Computed values

r2SCAN+rVV10 gives a bilayer of H-WSeTe (Se-W-Te from the bottom) sliding from AbA BcB to AbA CaC stacking (registry given bottom first, anions in caps) (remark: not checked against measurements) a magnitude of the electrostatic potential step across a lone H-WSeTe layer on this lattice of 0.748 V, a change in the electrostatic potential discontinuity, top-side minus bottom-side vacuum of 96.7 mV, an out-of-plane 2D switchable polarisation (magnitude of ΔP_z/2) of 0.428 pC/m, an interlayer binding energy (in AbA BcB stacking) of 21.91 meV/Å², a sliding energy barrier from AbA BcB stacking of 19.33 meV per unit cell and a sliding barrier per area (out of AbA BcB stacking) of 1.910 meV/Å².